Calculations on the etch step (*Ge)2SiCl2 + HCl(g) → (*Ge)SiCl3 + *GeH (HCl breaking the Si-Ge back bond; once the site has reacted with 1 HCl) on Cl-covered Si0.5Ge0.5(100) surface (2×1, 1 Cl on each dimer atom) (Si site with initial bond lengths Si-Cl 2.05, 2.07 Å and Si-Ge 2.40, 2.41 Å, breaking the 2.41 Å bond, 1.22 nm² cell) with transition-state theory on RPBE//r2SCAN+rVV10 (remark: r2SCAN+rVV10 missed its lab check on barriers; includes the strain of a crowded layer; one random arrangement of the alloy) yield a log10 of the rate of crossing the barrier in s⁻¹ (from the gas at 1 Torr, per free site, 25 °C) of -31.5, a log10 of the rate of crossing the barrier in s⁻¹ (from the gas at 1 Torr, per free site, 250 °C) of -17.0 and a log10 of the rate of crossing the barrier in s⁻¹ (from the gas at 1 Torr, per free site, 600 °C) of -9.1.
With transition-state theory on RPBE//r2SCAN+rVV10, we obtain for the etch step (*Si)2(*SiCl)SiCl + H2O(g) → (*Si)2(*SiCl)Si(OH) + HCl(g) (H2O replacing Cl) on Si(100)-2×1 with the dangling bond of every dimer atom saturated by one Cl (1.18 nm² supercell) (remark: r2SCAN+rVV10 missed its lab check on barriers) a log10 of the rate of crossing the barrier in s⁻¹ (from the gas at 1 Torr, per free site, 25 °C) of -19.8, a log10 of the rate of crossing the barrier in s⁻¹ (from the gas at 1 Torr, per free site, 250 °C) of -10.5 and a log10 of the rate of crossing the barrier in s⁻¹ (from the gas at 1 Torr, per free site, 600 °C) of -5.5.
Calculations on the ligand transfer F* + BCl3 → Cl* + BFCl2, which hands Cl to a top Si atom (originally bonded to 3 N and 1 F) on β-Si3N4(0001) surface terminated with 6.0 F and 6.0 NH per nm² (surface unit cell of 1.50 nm²) with transition-state theory on r2SCAN+rVV10 (remark: this method missed its lab check on barriers) yield a log10 of the rate of crossing the barrier in s⁻¹ (from the gas at 1 Torr, per free site, 150 °C) of -14.0, a log10 of the rate of crossing the barrier in s⁻¹ (from the gas at 1 Torr, per free site, 250 °C) of -11.1, a log10 of the rate of crossing the barrier in s⁻¹ (from the gas at 1 Torr, per free site, 350 °C) of -9.2, a log10 of the rate constant of crossing the barrier in s⁻¹ (from the adsorbed state, 150 °C) of -7.2, a log10 of the rate constant of crossing the barrier in s⁻¹ (from the adsorbed state, 250 °C) of -3.7 and a log10 of the rate constant of crossing the barrier in s⁻¹ (from the adsorbed state, 350 °C) of -1.3.
With transition-state theory on r2SCAN+rVV10, we obtain for the etch step (*O)3SnF + HF(g) → (*O)2SnF2···*OH (HF adding across the Sn-O back bond; Sn in place of the reacting Si atom) on α-cristobalite SiO2(101) with 4.9 single silanols per nm² (1.63 nm² cell) (remark: this method missed its lab check on barriers) a log10 of the rate of crossing the barrier in s⁻¹ (from the gas at 1 Torr, per free site, 600 °C) of 4.8.
Calculations on the etch step (*Ge)2(*GeH)GeH + HF(g) → (*Ge)2(*GeH)GeF + H2(g) (HF replacing H) on Ge(100)-2×1 with the dangling bond of every dimer atom saturated by one H (1.28 nm² supercell) with transition-state theory on r2SCAN+rVV10 (remark: this method missed its lab check on barriers) yield a log10 of the rate of crossing the barrier in s⁻¹ (from the gas at 1 Torr, per free site, 25 °C) of -15.6, a log10 of the rate of crossing the barrier in s⁻¹ (from the gas at 1 Torr, per free site, 250 °C) of -7.3, a log10 of the rate of crossing the barrier in s⁻¹ (from the gas at 1 Torr, per free site, 600 °C) of -2.7, a log10 of the rate constant of crossing the barrier in s⁻¹ (from the adsorbed state, 25 °C) of -10.3 and a log10 of the rate constant of crossing the barrier in s⁻¹ (from the adsorbed state, 250 °C) of -0.5.